Task: estimate the harmonic transition-state theory on RPBE//rev-vdW-DF2 result for the reaction HCOOH* → COOH* + H* on Ru(0001) precovered with 0.6 cymene per nm² (1.59 nm² cell, cymene: p-cymene) (remark: any barrier to entering the layer is left out).
Answer: log10 γ (reaction probability per gas-phase collision with the surface, no blocking by the layer, 300 °C) -7.1

Q: What does harmonic transition-state theory on r²SCAN+rVV10//rev-vdW-DF2 give for the reaction Rh(acac)(cod)* → Rh(cod)* + acac* on Rh(111) precovered with 2.5 CH3 per nm² (1.57 nm² cell, acac: acetylacetonate, cod: 1,5-cyclooctadiene) (remark: the same calculation in rev-vdW-DF2 missed its lab check on clean surfaces' barriers; the layer rearranges into a higher form than its reference, and a lower one may exist; the search may have missed a lower arrangement of the layer; any barrier to entering the layer is left out; DFT didn't follow the whole path; the slab's lower magnetic state isn't used; may be too fast, as any rise to the separated fragments isn't counted)?
A: The log10 γ (reaction probability per gas-phase collision with the surface, no blocking by the layer, 300 °C) is 0.0.